1. In-doped m-HfO2 (P21/c), 18.8 cat% In, with 4.69% compensating O vacancies, stress-free, one quasi-random Hf26In6O61 cell: HSE06 on r2SCAN+rVV10 geometries (remark: not checked against measurements) highest filled level relative to the polar Pca21 phase's (aligned at the anions) -0.11 eV, lowest empty level relative to the polar Pca21 phase's (aligned at the anions) 0.46 eV